formula	space group	system	method	result
BaIn2Ga2	I4/mmm	wavelength: 633, thickness: 10	r²SCAN	minimum plasma frequency over polarization directions 2.81 eV; R(633 nm) 58 %; −Re(ε)/Im(ε) at a wavelength of 633 nm 0.00; L* value 82; colour coordinate a* -1; b* -5
Al7Si2N9	Pnma	-	r²SCAN	average volume per atom 10.7 Å3/atom